We ran DFT-LDA on NiV [P4/mmm] and found that its min. optical phonon freq. at Γ (imag. as negative) is 209.0 cm^-1.
When NbPt2W [Pmmm] is calculated with RPA@r²SCAN, the formation enthalpy is -0.44 eV per atom.